Computed values

| Crystal | Symmetry | Theory | Result |
|---|---|---|---|
| ordered Sn0.75Ge0.25S1.5Se0.5 | C2/m, no. 12 | DFT-LDA | density 4.838 g/cm³; mean distance to the nearest neighbour 2.497 Å; lattice constant a 12.33 Å; lattice constant b 7.397 Å; lattice constant c 7.095 Å; β of the conventional cell 124.3 ° |
| Si7C | R3 | r2SCAN meta-GGA | density 2.730 g/cm³; mean distance to the nearest neighbour 2.091 Å; lattice constant a 8.825 Å; lattice constant c 5.643 Å; mean distance from Si to its 4 nearest neighbours 2.316 Å; mean distance from C to its 4 nearest neighbours 1.980 Å |